Simulation summary

Crystal & Symmetry & System & measured & Functional & Remark & Top optical phonon [cm-1] \\
\hline
gallium trichloride & R-3 & pressurized to 3 GPa & - & r²SCAN+D3(BJ) & without LO-TO splitting & 330 \\
Cd2Zn3O5 & I-4m2 & - & - & DFT-r2SCAN & without LO-TO splitting & 530 \\
Zn2Sb2O7 & C2/m & - & - & Hartree-Fock & without LO-TO splitting & 1022 \\
Ca2Cd2ZnTe5 & R3m & - & - & PET-OMat-S+D3(BJ) (machine-learned potential) & without LO-TO splitting & 237 \\
Mg2GeSe4 & I-42m & - & - & PET-OMat-S (machine-learned potential) & without LO-TO splitting & 277 \\
rutile vanadium dioxide & P4_2/mnm & pressurized to 10 GPa & VO2 (low-temperature phase, P21/c) at ambient pressure: highest zone-centre phonon 710 cm⁻¹ (infrared-active, E perpendicular to a_m, infrared spectroscopy) & DFT (LDA) & without LO-TO splitting & 770 \\
Rb2ZrCl2I4 & C2/m & - & - & DFT-HSE06 & without LO-TO splitting & 306 \\
WCu4Al3 & I4/mmm & - & - & DFT-PBEsol & without LO-TO splitting & 370 \\
Mg3HfTi2N6 & C2/m & - & - & PET-OMat-S (machine-learned potential) & without LO-TO splitting & 683 \\
ZrTiPbS2 & Cmcm & - & - & DFT-PBEsol & without LO-TO splitting & 391 \\
TiRu2 & Fd-3m & - & - & WC & without LO-TO splitting & 342 \\
SrIn2O4 & Pnma & +1.6% biaxial strain in the (001) plane & - & DFT-r2SCAN & without LO-TO splitting & 605 \\
paraelectric barium aluminate & - & +1.5% [0001] uniaxial strain & - & DFT-PBEsol & without LO-TO splitting & 931 \\
GaB3PAs3 & Cm & - & - & DFT-PBEsol & without LO-TO splitting & 712 \\
Cd2SiSeS3 & P1 & at the lattice parameters of Hg2SiSeS3 & - & PET-OMAD-S (machine-learned potential) & without LO-TO splitting & 504 \\
Nb5Ir & Cmmm & - & - & DFT-PBEsol & without LO-TO splitting & 256 \\
HfGa2Al3 & P-4m2 & - & - & DFT-HSE06 & without LO-TO splitting & 337 \\
Ni4TeS3 & Pm & - & - & r²SCAN+rVV10 & without LO-TO splitting & 364 \\
Cu2TeCl6 & R-3 & - & - & DFT (LDA) & without LO-TO splitting & 293 \\
MgCdInBi & Pmmm & -1.6% [001] uniaxial strain & - & DFT-PBEsol & without LO-TO splitting & 174 \\
Pb5SSe3Te & R3m & - & - & DFT-PBEsol & without LO-TO splitting & 200 \\
monoclinic Ba2BiSbO6 & - & +1% [100] uniaxial strain & - & DFT-r2SCAN & without LO-TO splitting & 681 \\
TaMoRuPt & Pmmm & - & - & PET-MAD-S 1.6 (machine-learned potential) & without LO-TO splitting & 216 \\
SiGe3 & R3m & under biaxial strain of +3% in the (0001) plane, other dimensions fixed & - & Tersoff (force field) & without LO-TO splitting & 412 \\